Calculated properties

When the activated complex in the gas-phase protolytic reaction between WBr5 and HCOOH that yields W(HCOO)Br4 and HBr (reaction path with 2S+1 = 2) is calculated with ωB97X-D3(BJ), the length of the forming H–Br bond is 1.43 Å and the H–Br Mayer bond order (forming bond) is 0.94.
When the activated complex in the gas-phase protolytic reaction between WBr5 and H2O2 that yields W(OOH)Br4 and HBr (reaction path with 2S+1 = 2) is calculated with ωB97X-D3(BJ), the length of the forming H–Br bond is 1.55 Å and the H–Br Mayer bond order (forming bond) is 0.71.